Calculated properties

Task: estimate the r2SCAN+U result for CoAl2O4 (space group Fd-3m).
Answer: G-modulus 100 GPa and E-modulus 260 GPa
In experiments on it, the Young's modulus is 285 GPa (ceramic, 298 K, extrapolated to zero porosity).

Task: estimate the optB86b-vdW result for KZr2Te4 (space group R-3m).
Answer: theoretical density 5.72 g/cc, decomposition energy ΔEd (compound minus competing phases) 11 meV atom⁻¹ and density of states at the Fermi level 0.45 per eV per atom